## RbAgPbCl6 (P312)
r2SCAN+rVV10 shifted to the HSE06 gap results
static index of refraction (electronic only): 1.81
ε_inf: 3.29
real part of the complex refractive index at 589 nm: 1.79
long-wavelength birefringence: 0.052
birefringence Δn at 589 nm: 0.004
optical absorption edge at 1 μm⁻¹ (direct transitions only): 1.88 eV

## WTaC (P3m1)
r²SCAN results
atomic volume: 13 Å^3/atom